Computed values

Task: estimate the r²SCAN molecular dynamics result for a primary W recoil in WSe2 (2H polytype, bonded to 6 Se, 150-atom cell at 0 K, at r2SCAN+rVV10's lattice, kicked about 3° off [0001], 48° from pointing at a bonded neighbour, on a line that passes 0.2 Å from the Se atom 4.9 Å ahead, one trajectory after a recoil of 17.2 eV).
Answer: potential energy over the perfect crystal's (at 10.65 fs) 2.44 eV, potential energy over the perfect crystal's (at 13.51 fs) 3.66 eV, potential energy over the perfect crystal's (at 19.72 fs) 6.12 eV, potential energy over the perfect crystal's (at 31.16 fs) 7.63 eV, potential energy over the perfect crystal's (at 45.78 fs) 8.14 eV and potential energy over the perfect crystal's (at 67.23 fs) 12.37 eV

Task: estimate the r²SCAN molecular dynamics result for a primary Ga recoil in GaP [F-43m] (bonded to 4 P, 144-atom cell at 0 K, kicked along [0.34 0.92 -1], 49° from pointing at a bonded neighbour, on a line that passes 1.0 Å from the Ga atom 3.7 Å ahead, one trajectory after a recoil of 11.9 eV).
Answer: potential energy over the perfect crystal's (at 59.97 fs) 7.44 eV, potential energy over the perfect crystal's (at 89.34 fs) 8.58 eV, potential energy over the perfect crystal's (at 131.08 fs) 9.22 eV, potential energy over the perfect crystal's (at 193.69 fs) 9.52 eV, potential energy over the perfect crystal's (at 292.82 fs) 9.21 eV and potential energy over the perfect crystal's (at 433.7 fs) 8.32 eV

Task: estimate the r²SCAN molecular dynamics result for a primary N recoil in GaN [P63mc] (wurtzite structure, bonded to 4 Ga, 192-atom cell at 0 K, kicked along [-0.37 1 -0.63 0.32], 20° from pointing at a bonded neighbour, on a line that passes 0.7 Å from the Ga atom 1.8 Å ahead, one trajectory after a recoil of 29.7 eV) (remark: may depend on the k-points and the cell's size).
Answer: potential energy over the perfect crystal's (at 26.46 fs) 14.61 eV, potential energy over the perfect crystal's (at 38.42 fs) 17.75 eV, potential energy over the perfect crystal's (at 58.59 fs) 20.23 eV, potential energy over the perfect crystal's (at 88.31 fs) 22.87 eV, potential energy over the perfect crystal's (at 132.05 fs) 21.93 eV and potential energy over the perfect crystal's (at 195.97 fs) 15.67 eV

Task: estimate the RPBE on r²SCAN geometries result for a primary Te recoil in Sb2Te3 (tetradymite structure, bonded to 3 Sb, 140-atom cell at 0 K, at r2SCAN+rVV10's lattice, kicked about 3° off [11-20], 42° from pointing at a bonded neighbour, on a line that passes 0.2 Å from the Te atom 4.3 Å ahead, one trajectory after a recoil of 8.29 eV) (remark: not checked against measurements).
Answer: potential energy over the perfect crystal's (at the trajectory's highest frame) 5.91 eV

Q: What does RPBE on r²SCAN geometries give for a recoiling Hf atom in HfO2 (monoclinic baddeleyite structure, axes a < b < c, β = 99°, bonded to 7 O, 192-atom cell at 0 K, kicked about 3° off [001], 31° from pointing at a bonded neighbour, on a line that passes 1.1 Å from the O atom 1.8 Å ahead, one trajectory after a recoil of 39.1 eV) (remark: not checked against measurements)?
A: The potential energy over the perfect crystal's (at the trajectory's highest frame) is 27.69 eV.

Task: estimate the HSE06 on r²SCAN geometries result for a primary Mo recoil in MoS2 (2H polytype, bonded to 6 S, 150-atom cell at 0 K, at r2SCAN+rVV10's lattice, kicked along [-1 0.73 0.27 -0.02], 55° from pointing at a bonded neighbour, on a line that passes 0.8 Å from the Mo atom 3.1 Å ahead, one trajectory after a recoil of 42.8 eV) (remark: not checked against measurements).
Answer: potential energy over the perfect crystal's (at the trajectory's highest frame) 34.13 eV

Q: What does PBEsol on r²SCAN geometries give for a primary In recoil in ordered In0.5Ga0.5As (CuAu-ordered zinc blende structure, bonded to 4 As, 144-atom cell at 0 K, kicked along [1 0.68 -0.52], 62° from pointing at a bonded neighbour, on a line that passes 1.3 Å from the As atom 4.7 Å ahead, one trajectory after a recoil of 10.9 eV) (remark: not checked against measurements)?
A: The potential energy over the perfect crystal's (at the trajectory's highest frame) is 7.39 eV.